Computed values

formula & case & functional & remark & shortest bond from adsorbate Hf to surface Ti [Å] & shortest bond from adsorbate Hf to surface Si [Å] & shortest bond from adsorbate Cl to surface Ti [Å] & largest change in Hf-Cl bond length on adsorption [Å] \\
\hline
HfCl4 adsorbed on bare C54-TiSi2(001) & coverage 0.64 per nm², intact & r2SCAN+rVV10 & partly dissociated, with a bond stretched by over 18%; the thin slab distorts; the surface is metastable, as it has a lower form & 3.19 & 2.61 & 2.44 & 0.435 \\